{"compound": "heavily vanadium-doped ZnO (P63mc, 2.78% of the zinc replaced, 1.2×10²¹ dopant atoms/cm³)", "system": "regularly spaced neutral dopants, constrained to the pristine r2SCAN cell, no SO coupling", "method": "r2SCAN", "remark": "the same calculation in HSE06 missed its lab check", "conductivity effective mass along c (pristine host, rigid-band model, same electron density) [m_e]": 0.457, "Drude effective mass transverse to the c axis of the dopant-free host with the same number of electrons in rigid bands [m_e]": 0.477}
{"compound": "4H-SiC", "system": "Ru dopant on a Si site, h configuration on the Si sublattice, M(q = 0) = 0 μ_B, M(q = -1) = 1 μ_B", "method": "HISS", "remark": "such values missed their lab check", "PL band width W(0 K) for hole capture by the -1 state [eV]": 0.41}
{"compound": "La-doped wurtzite Zn0.67Mg0.33O with La on 4.17% of cation sites and charge-compensating vacancies on 2.08% of cation sites", "system": "fully relaxed, single Zn29Mg16La2O48 SQS", "method": "PBEsol", "remark": "not checked against measurements", "squared thickness-mode coupling factor k_t² [%]": 13.9}
{"compound": "amorphous indium gallium oxide with an atomic In:Ga ratio of 3:1", "system": "Ga atom (bonded to 4 O; 3.90 Å from the defect) at an O vacancy holding one H (charge +1; as H on metal; the missing O was bonded to 3 In and 1 Ga; nearest metals In at 2.1 Å, Ga at 2.2 Å, In at 2.2 Å, In at 2.5 Å and In at 3.4 Å)", "method": "HSE06 on r2SCAN geometries", "remark": "such values missed their lab check; a learned potential made the glass", "⁷¹Ga NMR quadrupolar coupling parameter C_Q [MHz]": -16.0}
{"compound": "hexagonal La2O3", "system": "defect pair of a Si dopant on a La site and H in an interstitial position, charge 0, Cs symmetry, local vibrational mode: the 7th highest of 7, shared by the defect's H and Si", "method": "r2SCAN", "tilt of the defect Si atom's oscillation direction away from the c-axis [deg]": 12}
{"compound": "alpha-Al2O3", "space_group": "R-3c, rhombohedral", "system": "defect pair of a Hf dopant on an Al site and a Zr dopant on an Al site, charge +1, spin 1/2, about C3 symmetry, nucleus: Al with 6 O at 1.81 to 1.99 Å, 2.93 Å from the atom with the most spin, mean of 3 alike", "method": "PBEsol on HSE06 geometries", "²⁷Al quadrupolar coupling constant [MHz]": 2.27, "integrated spin magnetization in the atom's Voronoi volume [electrons]": 0.002}
{"compound": "amorphous indium gallium oxide with an atomic In:Ga ratio of 1:5", "system": "Ga atom (bonded to 4 O at 1.81 to 1.89 Å), pristine structure from quench run 7", "method": "HSE06 on r2SCAN geometries", "remark": "such values missed their lab check; a learned potential made the glass", "⁷¹Ga NMR quadrupolar coupling parameter C_Q [MHz]": 34.2}
{"compound": "Ir(111)-(2×2)-O (0.25 ML O in fcc hollows) with 3.9 F per nm² adsorbed", "system": "surface area of 1.02 nm² per cell", "method": "r2SCAN+rVV10", "remark": "from a provisional projection", "initial mean ICOHP of intact Ir–Ir backbonds, surface Ir later bonded to 1 added F [eV]": -1.48, "mean ICOHP of the intact Ir–Ir back bonds after modification, for surface Ir bonded to 1 added F [eV]": -1.45}